{"compound": "Fe2Si", "space_group": "P-3m1", "method": "rMGGAC", "electronic density of states near the Fermi level (within about 0.4 eV) [states/eV per atom]": 0.701, "spin polarisation of the electronic states near the Fermi level [%]": -31.09, "maximum spin magnetic moment on a single atom [Bohr magnetons]": 2.726}
{"compound": "TaIr", "space_group": "No. 141", "system": "(110) slab, 9.6 Å film", "method": "mBEEF", "electronic density of states near the Fermi level (within about 0.2 eV) [states/eV per atom]": 0.705}
{"compound": "MgZnAgF₅", "space_group": "No. 36", "method": "N12-SX", "theoretical Eg [eV]": 3.66}
{"compound": "SrLa₂P", "space_group": "No. 160", "system": "(11-20) slab, 8.1 Å film", "method": "r²SCAN", "average nearest-neighbour interatomic distance [Å]": 3.159, "separation of the film's two opposite outermost atomic planes [Å]": 6.423, "minimum nearest-neighbour distance [Å]": 2.760}
{"compound": "MgY2CoC", "space_group": "P4/mmm", "system": "Mn substituting for Co, 1 in 6", "method": "r2SCAN+SOC", "electronic density of states near the Fermi level (within about 0.4 eV) [states/eV per atom]": 0.507}
{"compound": "Ag₅Au₃CuSn₂", "space_group": "No. 8", "method": "PET-OMat-S (machine-learned potential)", "polycrystalline shear modulus in the Voigt-Reuss-Hill approximation [GPa]": 12.22, "E_VRH [GPa]": 34.76, "highest Gamma-point phonon wavenumber of the calculated cell [cm-1]": 162.5, "Voigt-Reuss-Hill Poisson ratio ν_VRH": 0.422, "aggregate compressional wave velocity VP [km/s]": 2.853, "vt (polycrystal) [km/s]": 1.048}
{"compound": "MgZrNi₂Bi₂", "space_group": "No. 122", "system": "(110) slab, 10.9 Å film", "method": "HSE12s", "remark": "doubtful: the gap is so narrow that the bands may be crossed or inverted", "theoretical min. direct gap [eV]": 0.142}
{"compound": "Pd₄Au₃Sn₂", "space_group": "No. 12", "method": "PET-OMat-S (machine-learned potential)", "formation energy from the elements [eV atom⁻¹]": -0.34}
{"compound": "Sc₂HfTiIr₃", "space_group": "No. 8", "method": "r²SCAN", "electronic density of states near the Fermi level (within about 0.4 eV) [states/eV per atom]": 0.379, "formation energy referenced to the R-3m phases of Sc₂Hf₂Ir₃ and Sc₂Ti₂Ir₃ [meV/atom]": 13.22}
{"compound": "Sc₃Co₂Zn", "space_group": "No. 123", "system": "(110) slab, 8.7 Å film", "method": "r²SCAN", "surface energy σ [J m-2]": 1.65}
{"compound": "Ti₆C₃SO", "space_group": "No. 5", "method": "BLYP", "atomic volume [Å^3/atom]": 12.6}
{"compound": "SiO₂", "space_group": "No. 5", "experiment": "SiO2 (amorphous, fused silica): band gap = 9.0 eV (298 K)", "method": "r²SCAN", "theoretical largest Eg near the Fermi energy [eV]": 6.520, "theoretical occupied-unoccupied gap [eV]": 6.520}
{"compound": "CSiGe₂", "space_group": "No. 31", "method": "HSE06", "electronic density of states near the Fermi level (within about 0.4 eV) [states/eV per atom]": 0.020}
{"compound": "CsBeCl₃", "space_group": "No. 12", "system": "(110) slab, 20.9 Å film", "method": "HSE06", "theoretical min. direct gap [eV]": 6.596}
{"compound": "YNi₃AuB", "space_group": "No. 162", "system": "carbon-for-boron substitution, 1 in 6", "method": "HSE03", "electronic density of states near the Fermi level (within about 0.4 eV) [states/eV per atom]": 0.360}
{"compound": "NiCr2Te4", "space_group": "I41/amd", "system": "Mg substituting for Cr, 1 in 8", "method": "PBEsol+DMFT", "maximum PM-phase persistent d-shell moment [Bohr magnetons]": 3.202, "largest instantaneous d-shell magnetic moment [Bohr magnetons]": 3.449}